* Rh in Fm-3m, randomly placed Sb atoms on Rh sites, 2.9 per 100 lattice sites: PBEsol minimum Sb–Sb nearest-neighbor distance 3.01 Å, minimum interatomic distance r_min for Sb-Rh pairs 2.60 Å, minimum Rh–Rh nearest-neighbor distance 2.61 Å